Calculated properties

## monoclinic NaOH in P21/m
DFT-r2SCAN results
computed smallest direct gap: 3.693 eV

## arsenic selenide, sheet, -1.2% uniaxial strain along the shortest lattice vector
WC results
ionization energy: 5.1 eV

## SnSi$_{4}$C$_{5}$ in I$\bar{4}$m2, no. 119, strained +5.4% in shear between [100] and [001]
DFT-PBE results
remark: doubtful
mean electronic relative permittivity: 7.673
long-wavelength refractive index (mean over directions): 2.770

## Al$_{2}$InGaO$_{6}$ (aluminum indium gallium oxide) in P$\bar{6}$m2, no. 187, under an applied pressure of 6 GPa
mBJ results
hole mass (harmonic mean over directions): 1.874 m_e

## WMoS$_{4}$ (tungsten molybdenum sulfide) in Pm, no. 6
PBE+D3(BJ) results
density: 6.417 g/cm³
mean distance to the nearest neighbour: 2.409 Å
lattice constant a: 5.686 Å
lattice constant b: 3.187 Å
lattice constant c: 11.65 Å
β of the conventional cell: 90.01 °

## MgLa$_{2}$CrO$_{6}$ (magnesium lanthanum chromium oxide) in P$\bar{1}$, no. 2
PBE+U results
lattice constant a: 5.497 Å
lattice constant b: 5.530 Å
lattice constant c: 5.550 Å

## LaYAl$_{2}$O$_{6}$ (lanthanum yttrium aluminum oxide) in P$\bar{3}$m1, no. 164
DFT-PBE results
volume: 13 Å³ per atom

## La$_{2}$CoAlO$_{6}$ (lanthanum cobalt aluminum oxide) in P4/mmm, no. 123
CHGNet 0.3.0 (machine-learned potential) results
lowest optical phonon at the zone centre (negative if imaginary): 58.81 cm⁻¹